{"formula": "SrPd₄Ag", "sg": "F4̄3m", "xc": "PBEsol", "remark": "without LO-TO splitting", "highest-frequency Γ mode without LO–TO splitting [1/cm]": 271}
{"formula": "La₂Y₂O₄TeSe", "sg": "Amm2", "case": "+1% biaxial strain in the (001) plane", "xc": "LC-ωPBE", "theoretical lowest direct bandgap [eV]": 7.514}
{"formula": "YRuRh2C", "sg": "P4/mmm", "xc": "MS1", "density of states within about 0.2 eV of the Fermi energy [states/eV per atom]": 0.600}
{"formula": "CdZn4SeTe4", "sg": "R3m", "case": "-1.2% biaxial strain in the (10-10) plane", "xc": "PET-MAD-S 1.6 (machine-learned potential)", "lowest optical phonon frequency at Γ (imaginary shown as negative) [1/cm]": 25.91}
{"formula": "Sc2CSb", "sg": "P63/mmc", "case": "on the lattice of Ti2CSb", "xc": "CHGNet 0.3.0 (machine-learned potential)", "lowest optical phonon frequency at Γ (imaginary shown as negative) [1/cm]": 57.29}
{"formula": "Sc₃Zr₂TiCo₆", "sg": "Cmmm", "case": "+2.4% biaxial strain in the (001) plane", "xc": "r²SCAN", "remark": "doubtful", "lowest optical phonon frequency at Γ (imaginary shown as negative) [1/cm]": 107.8}
{"formula": "Ru₄CuAl₅", "sg": "P4/mmm", "xc": "optB88-vdW", "remark": "doubtful: it includes the strain energy of another functional's geometry", "formation energy from the elements [eV atom⁻¹]": -0.57}
{"formula": "Ge₃Si", "sg": "P3m1", "xc": "HSE06", "theoretical lowest direct bandgap [eV]": 0.716}
{"formula": "Sc3Au2Cu", "sg": "P4/mmm", "xc": "PBEsol", "volume [Å³ per atom]": 18.1}
{"formula": "La₆As₃PSe₂", "sg": "C2", "xc": "r²SCAN", "density of states within about 0.4 eV of the Fermi energy [states/eV per atom]": 0.341, "max. Γ phonon freq. (computed cell) [1/cm]": 234.7, "energy relative to the composition-weighted average of La₃As₂Se and La₃P₂Se in their Immm forms [meV per atom]": 0.957}
{"formula": "Hf₃Zr", "sg": "Pmm2", "xc": "optB88-vdW", "density of states within about 0.2 eV of the Fermi energy [states/eV per atom]": 0.888, "Fermi velocity averaged over the Fermi surface [10⁵ m/s]": 3.192}
{"formula": "Ba₂ZnSeO₆", "sg": "Fm3̄m", "xc": "PBEsol", "arithmetic mean of the Voigt and Reuss shear moduli [GPa]": 60.26, "VRH Young's modulus [GPa]": 157.2, "C11 [GPa]": 174.4, "C12 [GPa]": 113.7, "C44 [GPa]": 95.05, "polycrystalline Poisson's ratio ν (Hill average)": 0.304}